With LDA, we obtain for CrCa₂O₄ (space group I4/mmm) ([110]–[001] shear strain: +4.5%) a D(E) averaged from about 0.2 eV below to about 0.2 eV above E_F of 0.332 states/eV per atom, a spin polarization near E_F of 85.01 % and a max. atomic spin moment m_s of 1.584 μ_B.
Calculations on PbCuNi₂ (space group Pmmn) with mBEEF (remark: doubtful: the average over energy may be far from the value at the Fermi level itself, and can even change the other way) yield a D(E) averaged from about 0.2 eV below to about 0.2 eV above E_F of 0.517 states/eV per atom.
With r2SCAN-L, we obtain for CoPd5 (space group Cmmm) (at 5 GPa) a D(E) averaged from about 0.2 eV below to about 0.2 eV above E_F of 1.211 states/eV per atom, a spin polarization near E_F of -54.28 % and a max. atomic spin moment m_s of 2.148 μ_B.
Calculations on MnMg₆As₂ (space group P6̄2m) (uniaxially strained by -1.5% along [0001]) with GGA-PBEsol yield a D(E) averaged from about 0.2 eV below to about 0.2 eV above E_F of 0.606 states/eV per atom, a spin polarization near E_F of -51.85 %, a max. atomic spin moment m_s of 3.397 μ_B, an orbital moment of the most magnetic element of 0.033 μ_B, a strain-induced change in total energy of 0.773 meV per atom and an applied uniaxial stress (σ > 0 for tension) of -0.770 GPa.
Calculations on Zn₆La₂Ca (space group P6/mmm) with mBEEF yield a D(E) averaged from about 0.2 eV below to about 0.2 eV above E_F of 0.732 states/eV per atom.
With PBEsol+U, we obtain for CuCa₃N₂O (space group P4/mmm) (+3% strain along [001], no Poisson relaxation) a D(E) averaged from about 0.2 eV below to about 0.2 eV above E_F of 0.530 states/eV per atom.
With r2SCAN+rVV10, we obtain for ordered Sn₀.₇₅Ge₀.₂₅ (space group I4̄2d) a D(E) averaged from about 0.2 eV below to about 0.2 eV above E_F of 0.481 states/eV per atom.
Calculations on Ga₂Hf₃ (space group P4/mbm) with r²SCAN yield a D(E) averaged from about 0.2 eV below to about 0.2 eV above E_F of 0.998 states/eV per atom, a Hill shear modulus of 77.57 GPa, a Hill Young's modulus E_H of 193.9 GPa, a stiffness matrix element C11 of 237.6 GPa, a stiffness matrix element C12 of 63.85 GPa and a stiffness matrix element C13 of 102.1 GPa.
Calculations on NbSnS2Se2 (space group C2/m) with LDA yield a D(E) averaged from about 0.2 eV below to about 0.2 eV above E_F of 0.419 states/eV per atom.
Calculations on Sc3FeN (space group Pm-3m) with LDA+SOC yield a D(E) averaged from about 0.2 eV below to about 0.2 eV above E_F of 1.182 states/eV per atom and a max. atomic spin moment m_s of 2.109 μ_B.
Calculations on Au₆TaMg (space group P4/mmm) with GGA-PBEsol yield a D(E) averaged from about 0.2 eV below to about 0.2 eV above E_F of 0.631 states/eV per atom, a Hill shear modulus of 25.96 GPa, a Hill Young's modulus E_H of 73.72 GPa, a stiffness matrix element C11 of 168.8 GPa, a stiffness matrix element C12 of 149.1 GPa and a stiffness matrix element C13 of 143.1 GPa.
Calculations on W₃BC₃ (space group Imm2) with BEEF-vdW yield a D(E) averaged from about 0.2 eV below to about 0.2 eV above E_F of 0.509 states/eV per atom.
With r²SCAN, we obtain for HfTaF6 (space group Fm-3m) (on the lattice of HfVF6) (remark: doubtful: a missing or small moment may come from starting with too little spin, or none) a D(E) averaged from about 0.2 eV below to about 0.2 eV above E_F of 1.009 states/eV per atom, a stiffness matrix element C11 of 336.7 GPa, a stiffness matrix element C12 of 31.55 GPa and a stiffness matrix element C44 of -31.28 GPa.
With PBEsol+SOC, we obtain for NiFe₂B₃ (space group R32) (same cell size and shape as Fe₂RuB₃) a D(E) averaged from about 0.2 eV below to about 0.2 eV above E_F of 0.650 states/eV per atom, a max. atomic spin moment m_s of 0.729 μ_B and a maximum absolute m_orb over all atomic sites of 0.009 μ_B.
Calculations on Rh₂MnMg (space group Fm3̄m) with LDA (VWN) (remark: not the ground state) yield a D(E) averaged from about 0.2 eV below to about 0.2 eV above E_F of 1.112 states/eV per atom, a mean magnitude of the group velocity on the Fermi surface of 2.239 10⁵ m/s, a spin polarization near E_F of 60.34 % and a max. atomic spin moment m_s of 3.292 μ_B.
Calculations on PtTiSi (space group P6₃mc) with optPBE-vdW yield a D(E) averaged from about 0.2 eV below to about 0.2 eV above E_F of 0.351 states/eV per atom, a Hill shear modulus of 64.67 GPa, a Hill Young's modulus E_H of 170.5 GPa, a relative energy E_rel (reference: Pnma structure) of 69.05 meV per atom, a Hill-averaged Poisson ratio of 0.318 and a longitudinal sound speed in the polycrystalline material of 5.036 km s⁻¹.
With HSE, we obtain for Pd₃SrGe (space group Imma) a D(E) averaged from about 0.2 eV below to about 0.2 eV above E_F of 0.348 states/eV per atom.
Calculations on PdCuSc₃ (space group P2/m) with GGA-PBEsol yield a D(E) averaged from about 0.2 eV below to about 0.2 eV above E_F of 1.013 states/eV per atom, a Hill shear modulus of 31.92 GPa, a Hill Young's modulus E_H of 85.24 GPa, a Hill-averaged Poisson ratio of 0.335, a longitudinal sound speed in the polycrystalline material of 4.994 km s⁻¹ and a transverse wave speed c_T in a polycrystalline solid of 2.487 km s⁻¹.
Calculations on CoRuV₆ (space group Pm3̄) with GGA-PBEsol yield a D(E) averaged from about 0.2 eV below to about 0.2 eV above E_F of 0.878 states/eV per atom, a Hill shear modulus of 105.0 GPa, a Hill Young's modulus E_H of 274.3 GPa, a stiffness matrix element C11 of 423.9 GPa, a stiffness matrix element C12 of 141.5 GPa and a stiffness matrix element C44 of 86.01 GPa.
Calculations on Cu₃Au₂ (space group Fdd2) with r²SCAN yield a D(E) averaged from about 0.2 eV below to about 0.2 eV above E_F of 0.313 states/eV per atom and a relative energy E_rel (reference: R3̄m structure) of -54.51 meV per atom.
With HSE, we obtain for Ti2Rh2CoCuAl2 (space group P-4m2) a D(E) averaged from about 0.2 eV below to about 0.2 eV above E_F of 0.413 states/eV per atom, a spin polarization near E_F of 29.77 % and a max. atomic spin moment m_s of 1.705 μ_B.
Calculations on PtBa₄ (space group Pm3̄m) with MS-B86bl yield a D(E) averaged from about 0.2 eV below to about 0.2 eV above E_F of 0.775 states/eV per atom.
With GGA-PBEsol, we obtain for InAuNb (space group P6₃/mmc) (same cell size and shape as NbAuAl) a D(E) averaged from about 0.2 eV below to about 0.2 eV above E_F of 0.700 states/eV per atom, a Hill shear modulus of 95.00 GPa, a Hill Young's modulus E_H of 254.1 GPa, a stiffness matrix element C11 of 434.8 GPa, a stiffness matrix element C12 of 260.4 GPa and a stiffness matrix element C13 of 163.3 GPa.
With r²SCAN, we obtain for CuOsO₃ (space group R3̄) (remark: doubtful: a missing or small moment may come from starting with too little spin, or none) a D(E) averaged from about 0.2 eV below to about 0.2 eV above E_F of 0.792 states/eV per atom.
With r2SCAN-L, we obtain for Ru₂TaTiSi₄ (space group P4mm) a D(E) averaged from about 0.2 eV below to about 0.2 eV above E_F of 0.678 states/eV per atom.
Calculations on Ni₃CoY₂Si₄ (space group P4̄m2) ((100) biaxial strain, ε = +1.5%) with GGA-PBEsol yield a D(E) averaged from about 0.2 eV below to about 0.2 eV above E_F of 0.532 states/eV per atom, a spin polarization near E_F of 5.27 %, a max. atomic spin moment m_s of 0.415 μ_B, a strain-induced change in total energy of 5.835 meV per atom and an average in-plane stress (σ_xx + σ_yy)/2 (tensile > 0) of 4.259 GPa.
Calculations on ordered Sn₀.₅Ge₀.₅Pb₃ (space group Pmm2) (0.5 GPa) with r²SCAN yield a D(E) averaged from about 0.2 eV below to about 0.2 eV above E_F of 0.245 states/eV per atom.
Calculations on Cu₅AgNi₂ (space group Pmm2) (-3% strain along [100], no Poisson relaxation) with HISS yield a D(E) averaged from about 0.2 eV below to about 0.2 eV above E_F of 0.271 states/eV per atom, a strain-induced change in total energy of 8.118 meV per atom and an applied uniaxial stress (σ > 0 for tension) of -7.119 GPa.
Calculations on TaAg5 (space group P-62m) with vdW-DF-cx yield a D(E) averaged from about 0.2 eV below to about 0.2 eV above E_F of 0.429 states/eV per atom.
Calculations on HgPt₂Sc (space group P4/mmm) with LDA yield a D(E) averaged from about 0.2 eV below to about 0.2 eV above E_F of 0.525 states/eV per atom and a mean magnitude of the group velocity on the Fermi surface of 4.727 10⁵ m/s.
Calculations on Ir₅RuMoW (space group Pmm2) with HSEsol yield a D(E) averaged from about 0.2 eV below to about 0.2 eV above E_F of 0.389 states/eV per atom.
Calculations on MoTiNb₂ (space group P4/mmm) (uniaxially strained by +0.5% along [001]) with LDA yield a D(E) averaged from about 0.2 eV below to about 0.2 eV above E_F of 1.379 states/eV per atom and a mean magnitude of the group velocity on the Fermi surface of 3.852 10⁵ m/s.